HSE06 hybrid DFT gives CdZn3S3Te [P3m1] (+0.75% uniaxial strain along [1-100]) (remark: without LO-TO splitting) a highest optical phonon frequency at Γ of 331 cm-1. r2SCAN meta-GGA gives KNaScSe4Y [P2/m, #10] (remark: without LO-TO splitting) a highest optical phonon frequency at Γ of 250 cm-1. HSE06 hybrid DFT predicts that hafnium nickel silicide (HfNi2Si2) [I4/mmm, #139] (remark: without LO-TO splitting) has a highest optical phonon frequency at Γ of 501 cm-1. HISS gives IrRh [P-6m2] (remark: without LO-TO splitting) a highest optical phonon frequency at Γ of 188 cm-1.